## 1L MoSe₂/Ta(110)
r2SCAN+rVV10 with HSE06 band edges results
remark: this method failed a lab check: a barrier's change between two contacts, against spectra
φBn: 0.833 eV
φBp: 0.972 eV

## PdAs₂(100)/BaSnO₃(100)
r2SCAN+rVV10 with HSE06 band edges results
remark: this method failed a lab check: a barrier's change between two metals on one substrate
φBn: -0.191 eV
φBp: 2.78 eV

## Nb(110) on Al-ended LiAlO2(101) (γ-LiAlO2 structure)
r2SCAN+rVV10 with HSE06 band edges results
φBn: 2.70 eV

## TiN(001) deposited on orthorhombic perovskite-structured LaScO₃(001)
r2SCAN+rVV10 with HSE06 band edges results
φBn: 1.69 eV

## TiAlN₂(001) [rock salt (100)]/Ba₅Sb₄(100)
r2SCAN+rVV10 with HSE06 band edges results
remark: this method failed a lab check: a barrier's change between two metals on one substrate
φBn: 0.228 eV
φBp: 0.486 eV

## Fm-3m Au(111) on Fm-3m CaSe(100), fit 2
r2SCAN+rVV10 with HSE06 band edges results
remark: this method failed a lab check: a barrier's change between two metals on one substrate
φBn: 1.36 eV
φBp: 1.49 eV

## 1L ZrNCl/Pt(111)
r2SCAN+rVV10 with HSE06 band edges results
remark: this method failed a lab check: a barrier's change between two contacts, against spectra
φBn: 0.667 eV
φBp: 2.21 eV

## Au(111)/ScAlN₂(100) [wurtzite (11-20)]
r2SCAN+rVV10 with HSE06 band edges results
remark: this method failed a lab check: a barrier's change between two metals on one substrate
φBn: 2.90 eV
φBp: 1.31 eV

## WC(101̄0)/PdF₄(010)
r2SCAN+rVV10 with HSE06 band edges results
remark: this method failed a lab check: a barrier's change between two metals on one substrate
φBn: 0.976 eV
φBp: 1.98 eV

## 1L SnS/Pt(100)
r2SCAN+rVV10 with HSE06 band edges results
remark: the sheet didn't stay whole; this method failed a lab check: a barrier's change between two contacts, against spectra
φBn: 0.956 eV
φBp: 1.18 eV

## Rh(001) deposited on In₂O₃(0001) (corundum type)
r2SCAN+rVV10 with HSE06 band edges results
φBn: -0.175 eV

## MgAu(100)/MgMoO₄(110)
r2SCAN+rVV10 with HSE06 band edges results
remark: this method failed a lab check: a barrier's change between two metals on one substrate
φBn: 0.523 eV
φBp: 4.59 eV